Calculations on a t-ZrO2 (110) slab in vacuum (P42/nmc, 6 cation layers) (3.6 × 3.6 × 5.2 Å cell setting, surface peroxide formed by adding 1 O per face per 26 Å² cell) with r2SCAN+rVV10 (remark: not checked against measurements; it may have no barrier to the lower form; only metastable) yield a surface excess stress parallel to the cell edge of length 5.08 Å (positive values indicate tension) of 3.82 N/m, an in-plane surface stress normal to the 5.08 Å lattice vector (positive = tensile) of 5.91 N/m and a surface shear stress magnitude along the 5.08 Å cell vector of 0.02 N/m.